Q: What does GGA-PBEsol give for IrCo5Ag2 (Amm2) (-0.5% uniaxial strain along [001])?
A: The net moment is 1.21 μB per atom.